1. K6PdI4 (space group R-3c): r2SCAN+rVV10 magnetic moment 0.00 μ_B/atom
2. triclinic BeCa15O20Zn4 (space group P1, no. 1): r2SCANh magnetic moment 0.00 μ_B/atom
3. monoclinic La2OSe2 (space group P21/c, no. 14): r2SCAN magnetic moment 0.00 μ_B/atom
4. cubic Ir7Mg4Si6 (space group Im-3m, no. 229): r2SCAN magnetic moment 0.00 μ_B/atom